First-principles data

PBEsol+DMFT run on MgPt₂Ni in Cmmm, +4.5% shear strain between [010] and [100] finished: largest lasting moment of a d shell in the paramagnet = 0.328 μB, largest instantaneous moment of a d shell = 1.051 μB, mass enhancement of the quasiparticles = 1.679
BEEF-vdW run on YWO₄ in Cmmm finished: formation energy = -2.65 eV per atom
rVV10 run on NaAcSbH in P-6m2, +2% uniaxial strain along [0001] finished: energy relative to the unstrained cell = 2.153 meV/atom, uniaxial stress, positive in tension = 1.433 GPa
PBEsol run on HgSnBiAs in I2₁2₁2₁ finished: density of states within about 0.2 eV of the Fermi level = 0.153 states/eV per atom
HSE06 run on MoPt2-type WPt₂, +3% biaxial strain in the (001) plane finished: theoretical band gap = 0.00 eV
vdW-DF-C09 run on Nb₂Co₃NiSi₄ in C222 (remark: doubtful: it includes the strain energy of another functional's geometry) finished: formation energy = -0.57 eV per atom
HSE12s run on ZrIr₂Zn in P4/mmm, -1.5% biaxial strain in the (110) plane (remark: without LO-TO splitting) finished: highest zone-center phonon = 237 cm⁻¹
HSE06 run on Ga₂AlPSb₂ in P3m1 finished: volume = 26.1 Å³ per atom
HSE06 run on CdIr₂Sn₂ in P3̄m1, +3% biaxial strain in the (0001) plane, other dimensions held finished: lowest optical phonon at the zone centre (negative if imaginary) = 61.39 cm⁻¹
EAM (force field) run on Ti2Co2Al in Immm (remark: doubtful: it relaxed to a cell whose proportions differ from the given one's by over 8%) finished: volume = 15.4 Å³ per atom
PET-MAD-S 1.6 (machine-learned potential) run on PdAu₂Sn₄ in R3̄m finished: lowest optical phonon at the zone centre (negative if imaginary) = 26.26 cm⁻¹
LMBJ run on Hf₂ZrTiO₈ in Cmm2, -1.2% biaxial strain in the (001) plane finished: theoretical smallest direct gap = 3.825 eV
PET-OMat-S (machine-learned potential) run on Mg₂La₄TlGaN₂ in I4/mmm finished: bulk modulus = 64 GPa
PET-MAD-S 1.6 (machine-learned potential) run on Cs4H3Br in Pmmm finished: bulk modulus = 10 GPa
PET-OMat-S (machine-learned potential) run on AgSn2As3 in Cc finished: bulk modulus = 47 GPa
rev-vdW-DF2 run on NaLaTi₂O₆ in R3 (remark: doubtful) finished: electron effective mass = 0.88 electron masses
HSE06 run on SnGeTe₂ in P4/mmm (remark: doubtful: it includes the strain energy of another functional's geometry) finished: energy of mixing from SnTe and GeTe in the Fm-3m structure = 40.12 meV/atom
PBEsol run on Ti₃In in Pm3̄m finished: formation energy = -0.17 eV per atom
r²SCAN run on In4AlP4As in Imm2, +3% biaxial strain in the (010) plane, other dimensions held (remark: without LO-TO splitting) finished: highest zone-center phonon = 373 cm⁻¹
optB86b-vdW run on LaFeGe in I4₁md (remark: not the ground state) finished: magnetic moment = 0.66 μB per atom
DD-PBE0 run on CsYS₂ in R3̄m finished: theoretical band gap = 3.59 eV
PET-OMat-S (machine-learned potential) run on Nb₅Mo in Cmmm finished: volume = 17.8 Å³ per atom
PET-MAD-S 1.6 (machine-learned potential) run on PdP2 in C2/c finished: mean lattice thermal conductivity at 300 K = 35.82 W/(m K), mean lattice thermal conductivity at 300 K with a single isotope of each element = 38.14 W/(m K)
SevenNet-0 (machine-learned potential) run on Li2TlAsO4 in I-42m finished: volume = 14.1 Å³ per atom
rMS-RPBEl run on LiLuC₂O₆ in R3̄ finished: theoretical band gap = 4.98 eV
MACE-MPA-0 (machine-learned potential) run on Rb₃Tl₂InO₆ in C2/m (remark: without LO-TO splitting) finished: highest zone-center phonon = 399 cm⁻¹
PBEsol run on BaAg₂Si₂ in I4/mmm finished: bulk modulus = 78 GPa
r²SCAN run on Au6Ag in P4/mmm finished: resistivity from phonons at 300 K (in the basal plane) = 5.297 μΩ cm, resistivity from phonons at 300 K (along c) = 5.997 μΩ cm, electron-phonon coupling constant λ = 0.156, electrons' mean free path at 300 K = 32.63 nm
MACE-MPA-0 (machine-learned potential) run on K₆B₂As₃P in P1 finished: volume = 30.6 Å³ per atom
AM05 run on Na4BaP2 in R-3m finished: electron effective mass = 0.12 electron masses
r²SCAN+D3(BJ) run on tetragonal AgGaS₂, +1.5% uniaxial strain along [001] finished: lowest optical phonon at the zone centre (negative if imaginary) = 32.56 cm⁻¹, mean electronic relative permittivity = 6.269, long-wavelength refractive index (mean over directions) = 2.504; vs lab value: unstrained AgGaS2 (chalcopyrite, I-42d): electronic permittivity 5.7, refractive index 2.4 (mid-infrared)
LDA run on Ta₅Ru₃ in P4/mmm (remark: doubtful: the average over energy may be far from the value at the Fermi level itself, and can even change the other way) finished: density of states within about 0.2 eV of the Fermi level = 1.057 states/eV per atom